| formula | space group | case | method | ionization potential [eV] | experiment |
|---|---|---|---|---|---|
| BiKSe2 | R3m | (11-20) facet, 6.3-Å-thick slab | PBEsol+D3(BJ) | 4.30 | - |
| SnS | Cmc21 | two-dimensional crystal, 1 monolayer | r2SCAN | 4.92 | SnS (Pnma): ionisation energy 4.71 eV (single crystal, 300 K, XPS) |
| NaCuC2 | P4/mmm | (110) surface, 13.1 Å film | PBEsol+D3(BJ) | 5.23 | - |
| Al2Ga3InAs6 | C2 | (1 0 0) facet, 6.1-Å-thick slab | HSE06 | 5.59 | - |